Calculated properties

Formula	Symmetry	Method	r2SCAN conduction-band effective mass along the lightest intralayer direction [m_e]	in-plane electron effective mass anisotropy m*<sub>max</sub>/m*<sub>min</sub> (r2SCAN)
LaMg<sub>2</sub>I<sub>7</sub>	#63	derived from a calculation of effective masses (r2SCAN on HSE06+D3's structure, without spin-orbit coupling)	0.66	75.9
ordered HfSe<sub>0.4</sub>S<sub>2.6</sub>	#11	derived from a calculation of effective masses (r2SCAN on HSE06+D3's structure, without spin-orbit coupling)	0.15	6.9